DFT results

amorphous Ni65Mg22Mo7Ta6 by DFT-r2SCAN (remark: a learned potential made the glass) -> density 7.821 g/cm³, mean coordination 12.187, mean bond length 2.627 Å, formation energy -0.008 eV/atom